First-principles data

NiBa3O4 in Cmcm | r2SCAN meta-GGA | mean atomic volume 18.5 Å^3/atom
Mo4ZrSc in F-43m | r2SCAN, with faces that a learned potential relaxed and DFT didn't | formation energy of a 5 nm nanoparticle from MLIP-relaxed slabs (no DFT relaxation) 0.333 eV per atom
AgScZrTiTe6 in P312 | r2SCAN meta-GGA | ρ_calc 5.83 g/cm3 | energy relative to the most stable decomposition products 38 meV per atom | cohesion energy 3.99 eV per atom | electronic DOS g(EF) 0.12 per eV per atom
GaMg2SbO6 in R3 | r2SCAN+rVV10 | mean atomic volume 10.3 Å^3/atom
Co4GeB (001) in Pnma | RPBE | H adsorption energy (RPBE) -0.47 eV | OH adsorption energy using the revised PBE functional of Hammer, Hansen and Nørskov -0.21 eV | ΔE_H* − ΔE_OH* from RPBE -0.25 eV
AlGaTlKSe4 in I222 | HSE06 hybrid DFT | theoretical E_gap 3.41 eV
Bi2Sc3N2 in R-3m | r2SCAN meta-GGA | G 32 GPa | Young's modulus 80 GPa
TcGa7Si8O28 in P1 | r2SCAN meta-GGA | G 67 GPa | Young's modulus 171 GPa
W3CsS7 in C2 | HSE06 hybrid DFT | theoretical E_gap 1.82 eV
RhPt2PdSe4I2F2 in P1, scheme: MBD-FI, parts: layers | HSE06+TS | HSE06+TS exfoliation energy 12.0 meV/Å²
ordered Mg0.5Cd0.5S in P-4m2 | HSE06 hybrid DFT | theoretical minimum direct band gap 3.15 eV | theoretical band gap in the presence of spin-orbit coupling 3.12 eV | ρ_calc 3.47 g/cm3 | energy relative to the most stable decomposition products 13 meV per atom
TlLiBr4 in P21/c | HSE06 hybrid DFT | theoretical minimum direct band gap 2.70 eV